DFT results

monoclinic S1 Sc5 Se3 Si1 (Cm, no. 8)
functional: MS1
remark: doubtful: it includes the strain energy of another functional's geometry
mixing enthalpy with respect to I4/m Sc₅SiSe₄ and I4/m Sc₅SiS₄: 6.769 meV/atom